First-principles data

ZnEt2 adsorbed on 4H-SiC(0001), with one OH on each top Si atom, coverage 0.56 per nm², intact by ωB97M-V//r2SCAN+rVV10 (remark: not checked against measurements; an idealized termination) → electronic adsorption energy ΔE_ads, exothermic negative -0.53 eV
SiGe (F-43m) with Al on 3.12% of the Si sites (7.3×10²⁰ cm⁻³), ordered alloy, periodic array of neutral dopants, at the undoped r2SCAN lattice, no spin-orbit coupling by HSE06 on r2SCAN geometries (remark: not checked against measurements) → M_rms·V_cell for dopant scattering of holes (q = 0.57 Å⁻¹, states 0.34 eV from Ev) 67 eV Å³
p(2×2)-O/Ir(111) (0.25 ML, fcc hollow), C atom (bonded to 3 C and Ir) of intact adsorbed (1,3-cyclohexadiene)(methylcyclopentadienyl)iridium, coverage = 0.98/nm2 by RPBE ΔSCF on r2SCAN+rVV10 geometries (remark: not checked against measurements) → core-level C 1s binding-energy shift (relative to C bonded to 3 C and Ir in gaseous Ir(MeCp)(chd), after adding the adsorbate-free surface's work function) 0.48 eV
(Sc, Sb) co-doped rutile TiO2 with 1 Sc and 1 Sb on Ti sites in 8 formula units, lowest arrangement found, stress-free, space group C2/m, the ideal rutile cell's axes a ≤ b, single domain at 0 K and fixed strain by r2SCAN+rVV10 with PBEsol's Born charges and ε∞ (remark: this method missed its lab check; undoped rutile TiO2 comes out much too soft) → dielectric constant along c between fields of ±1 MV/cm 158, induced polarization ΔPc (E ∥ c, 1 MV/cm) 13.88 μC/cm2, stored energy density at 1 MV/cm along the c axis 6.30 J/cm³
bare Al(111), surface Al atom (bonded to 6 Al, and to N of the adsorbate; 0.3 Å above the adsorbate-free surface's top heavy atom) beside the adsorbed product of the step SiMe3* → SiMe2* + Me* (earlier: SiMe3(NMe2) dissociates at its bond to NMe2), coverage 0.91 per nm² by r2SCAN ΔSCF on r2SCAN+rVV10 geometries (remark: its lab check passed, but had no case like this; the product may have lower forms) → Al 2p3/2 binding energy (referenced to the Fermi level, calibrated to one measured line) 72.95 eV, Al 2p3/2 core-level shift with respect to the substrate line 0.30 eV, initial-state component of the Al 2p3/2 binding energy shift with respect to the substrate line 0.28 eV, core-hole screening contribution to the Al 2p3/2 BE shift relative to the substrate signal 0.02 eV
2H-WS2 in P63/mmc, interstitial H, 2H polytype, at the measured lattice, charge +1, D3h symmetry, local vibrational mode: the 2nd highest of 3 by HSE06 → harmonic vibrational frequency 714 1/cm
amorphous SiO2 with 4.1 OH per 100 Å² of surface, reaction [C5H13O2Si]* + Ru(chd)(CO)3 → [C5H13O2Si]Ru(chd)(CO)2* + CO (Ru(chd)(CO)3 = tricarbonyl(1,3-cyclohexadiene)ruthenium) at a full inhibitor layer of trimethoxy(propyl)silane (bound by Si(nPr)(OMe)3 + H* → SiC5H13O2* + CH4O; 2.8 per nm²), less one molecule per cell,, cell footprint 1.45 nm² by ωB97M-V//r2SCAN+rVV10 (remark: not checked against measurements; an unconfirmed saddle; one patch of a glass that a learned potential made; the slab has a lower form) → transition-state level, with the zero of energy at the separated reactants 0.94 eV, barrier height measured from the adsorbed state 1.71 eV
gallium(III) nitride, W interstitial defect (W_i), total magnetic moment 1 μB for q = +1 and 0 μB for q = 0 by DD-r2SCAN (remark: the same atoms are lower as another defect) → trap level Et − Ev (+/0) 3.04 eV, donor ionization energy (+/0) 0.65 eV
bare W(110) surface, Ti atom (in Cl2Ti; bonded to 2 Cl, and to 4 W of the surface) of reacted TiCl4 (split into Cl2Ti (on W) and 2 × Cl (on W)), coverage = 0.88/nm2 by RPBE ΔSCF on r2SCAN+rVV10 geometries (remark: its lab check passed, but had no case like this; its calibration, in a metal, may not carry over; other products may be lower; less sure for a transition metal in a compound) → Ti 2p3/2 binding energy (referenced to the Fermi level, calibrated to one measured line) 454.12 eV
gas-phase dissociative ionization e⁻ + NiCl2(NMe3) → NiCl(NMe3) + Cl⁺ + 2 e⁻ by B2GP-PLYP-D3(BJ)//ωB97X-D3(BJ) (remark: not checked against measurements) → thermochemical threshold at 0 K 15.78 eV
a free-standing (100) film of 6 cation layers cut from antipolar orthorhombic (Pbca) HfO2, indexed on a 10.0 × 5.2 × 5.0 Å cell, with 1 HF taken up on each face per 26 Å² cell by one-shot HSE06 on r2SCAN+rVV10 orbitals and geometries (remark: not checked against measurements; sensitive to the arrangement of H) → ionisation potential shift relative to the clean slab (measured from the bulk valence band maximum, averaged over the two faces) 0.43 eV
ZrPtSi in Pnma, r2SCAN structure, axes b < a < c by r2SCAN + SOC + Boltzmann transport with a constant mean free path (remark: the same calculation in r2SCAN missed its lab check; its Fermi surface is small, so slight doping could change this greatly; the mean Hall coefficient's sign depends on the scattering that is assumed) → ordinary Hall coefficient R0 at 295 K in a weak field parallel to a (negative for electron-like carriers) -168 ×10⁻¹⁰ m³/C, ordinary Hall coefficient R0 at 295 K in a weak field parallel to b (negative for electron-like carriers) 65.0 ×10⁻¹⁰ m³/C, RH (ordinary, B → 0, B ∥ c, T = 295 K, negative if electron-like) 88.8 ×10⁻¹⁰ m³/C, 295 K ordinary Hall coeff. (low field, avg. over directions, − for electrons, + for holes) -4.58 ×10⁻¹⁰ m³/C
AlCl3(ads) on bare monoclinic-phase ZrO2(-111), undissociated, 0.75 molecules/nm² by r2SCAN+rVV10 (remark: not checked against measurements; counts from the monomer, though the vapour can be largely dimers; at best metastable, as a reacted form is lower in r2SCAN+rVV10) → electronic adsorption energy ΔE_ads, exothermic negative -3.50 eV
silicon, Co interstitial defect (Co_i), total magnetic moment 2 μB for q = +1 and 1 μB for q = 0 by r2SCAN (remark: the spin is unsure) → mass-weighted atomic displacement between the relaxed +1 and 0 charge states 0.59 amu^½ Å, largest shift in atomic position between the relaxed +1 and 0 charge states 0.03 Å
a single Mo adatom on Ru(0001) with Cr in a quarter of its top layer by PBEsol (remark: the same calculation in r2SCAN+rVV10 missed its lab check on metal adatoms; the added element's arrangement is assumed) → adatom adsorption energy E_ads (gas-phase atom as zero, negative if bound) -6.159 eV
Si (Fd-3m) with N on 3.12% of the Si sites (1.5×10²¹ cm⁻³), periodic array of neutral dopants, at the undoped r2SCAN lattice, site symmetry 3m, no spin-orbit coupling by r2SCAN (remark: not checked against measurements; another form is close in energy, and other methods may prefer it) → spin-down (minority) shift on doping of the lowest branch of the split conduction band edge -0.151 eV, spectral weight of the lowest level of the split conduction band edge (minority spin) 55 %, minority-spin CB edge shift (doped − undoped), second-lowest split level 0.364 eV, minority-spin spectral weight carried by the second-lowest level arising from the splitting of the conduction band minimum (CBM) 34 %